Calculated properties

With r²SCAN, we obtain for Ru (Fm-3m) ([111] tensile test under a steady hydrostatic tensile preload of 2 GPa, otherwise free to deform, stress and strain zeroed after preloading) (remark: past the first instability in r2SCAN) a shortest Ru–Ru bond length at peak stress among bonds present in the unstrained crystal of 2.62 angstrom and a length of the longest original Ru–Ru bond at the stress maximum of 2.98 angstrom.